According to DFT-PBEsol, orthorhombic Mn1 W5 in #65 has a density of states within about 0.2 eV of the Fermi energy of 0.859 states/eV per atom, a DOS spin polarization near E_F of 41.96 %, an isotropic shear modulus μ (Hill approximation) of 131.2 GPa, a polycrystalline Young's modulus (Hill) of 341.9 GPa, a maximum local spin moment of 1.461 Bohr magnetons and a Poisson's ratio (Voigt–Reuss–Hill average) of 0.303.
According to DFT (LDA), orthorhombic Fe5 Ga1 Ge1 Mn1 in #38 has a density of states within about 0.2 eV of the Fermi energy of 1.072 states/eV per atom, a DOS spin polarization near E_F of -1.23 % and a maximum local spin moment of 1.894 Bohr magnetons.
At the WC level, PtAgCuAl5 in P3m1 shows a density of states within about 0.2 eV of the Fermi energy of 0.265 states/eV per atom.
At the DFT (LDA) level, Nb6Cr2Sn in Imm2 (+1.5% biaxial strain in the (001) plane) shows a density of states within about 0.2 eV of the Fermi energy of 1.070 states/eV per atom.
At the DFT (LDA) level, rhombohedral Pt1 Te4 W1 in #166 shows a density of states within about 0.2 eV of the Fermi energy of 0.407 states/eV per atom.
At the TASK level, tetragonal S4 V5 in #87 (+2.4% (100) biaxial strain) shows a density of states within about 0.2 eV of the Fermi energy of 0.605 states/eV per atom.
At the DFT (LDA) level, tetragonal Cd3 Fe1 Lu4 in #123 shows a density of states within about 0.2 eV of the Fermi energy of 0.715 states/eV per atom.
According to DFT-r2SCAN, tetragonal Ge2 Mo1 V2 in #127 (biaxially strained by +2% in the (110) plane, cell otherwise fixed) has a density of states within about 0.2 eV of the Fermi energy of 0.836 states/eV per atom, an E(ε) − E(0) of 14.33 meV/atom and an avg. in-plane stress (+ = tension) of 7.633 GPa.
At the MS-PBEl level, trigonal C1 Nb6 in #162 shows a density of states within about 0.2 eV of the Fermi energy of 0.949 states/eV per atom.
At the SCAN level, NbPd in P4/nmm shows a density of states within about 0.2 eV of the Fermi energy of 0.683 states/eV per atom and a Fermi velocity averaged over the Fermi surface of 4.120 10⁵ m/s.
At the SOGGA level, Mn3Ni5 in Cmmm (+2% uniaxial strain along [010]) shows a density of states within about 0.2 eV of the Fermi energy of 0.816 states/eV per atom, a DOS spin polarization near E_F of 16.52 % and a maximum local spin moment of 3.309 Bohr magnetons.
According to DFT-PBEsol, tetragonal Co2 Mo1 Pt1 in #123 has a density of states within about 0.2 eV of the Fermi energy of 1.252 states/eV per atom, a Fermi velocity averaged over the Fermi surface of 2.110 10⁵ m/s, a DOS spin polarization near E_F of 0.22 %, an isotropic shear modulus μ (Hill approximation) of 141.9 GPa, a polycrystalline Young's modulus (Hill) of 366.5 GPa and an elastic stiffness constant C11 of 459.7 GPa.
At the DFT (LDA) level, YAgCuIn in F-43m shows a density of states within about 0.2 eV of the Fermi energy of 0.331 states/eV per atom and a Fermi velocity averaged over the Fermi surface of 7.117 10⁵ m/s.
At the DFT (LDA) level, orthorhombic Hf2 Ru3 Si3 W1 in #38 shows a density of states within about 0.2 eV of the Fermi energy of 0.569 states/eV per atom.
According to DFT-r2SCAN, Hf4InGa in Cmmm has a density of states within about 0.2 eV of the Fermi energy of 0.361 states/eV per atom.
At the DFT-r2SCAN level, orthorhombic Nb5 Pd1 Ta1 Ti1 in #71 (+2.4% strain along the [100] axis, no transverse cell relaxation) shows a density of states within about 0.2 eV of the Fermi energy of 1.320 states/eV per atom, an E(ε) − E(0) of 6.654 meV/atom and a uniaxial stress (tension positive) of 5.238 GPa.
At the DFT-HSE06 level, trigonal Hf2 S3 Te3 Zr1 in #156 shows a density of states within about 0.2 eV of the Fermi energy of 0.168 states/eV per atom.
According to MS0, trigonal Au1 Sb1 Sn1 in #156 has a density of states within about 0.2 eV of the Fermi energy of 0.421 states/eV per atom and a Fermi velocity averaged over the Fermi surface of 11.30 10⁵ m/s.
According to mBEEF, orthorhombic S2 Sc3 Si1 in #71 (-1% (001) biaxial strain) has a density of states within about 0.2 eV of the Fermi energy of 0.287 states/eV per atom.
According to TPSS, hexagonal Ag1 Au2 Ca3 Tl3 in #189 (+3% (0001) biaxial strain) (remark: doubtful) has a density of states within about 0.2 eV of the Fermi energy of 0.566 states/eV per atom.
At the rSCAN level, tetragonal Ag1 Pt5 in #123 (+0.8% (100) biaxial strain) shows a density of states within about 0.2 eV of the Fermi energy of 1.358 states/eV per atom.
At the DFT-PBEsol level, monoclinic Nb2 Ni7 in #12 (sheared by +3% between the [100] and [010] axes) shows a density of states within about 0.2 eV of the Fermi energy of 0.764 states/eV per atom, an E(ε) − E(0) of 3.922 meV/atom and a shear stress τ of 3.556 GPa.
At the r2SCAN-L level, hexagonal Al1 Cr1 Hf4 N2 in #187 (remark: doubtful) shows a density of states within about 0.2 eV of the Fermi energy of 1.077 states/eV per atom.
At the DFT-r2SCAN level, orthorhombic Ca3 Cu2 O5 in #71 (-0.5% (010) biaxial strain) shows a density of states within about 0.2 eV of the Fermi energy of 0.219 states/eV per atom, an E(ε) − E(0) of 0.588 meV/atom and an avg. in-plane stress (+ = tension) of -1.209 GPa.